| Crystal | Symmetry | Functional | Bulk modulus [GPa] |
|---|---|---|---|
| La4Pb3 | I-43d | r²SCAN | 46 |
| Co3MnSe4 | P-43m | r²SCAN | 32 |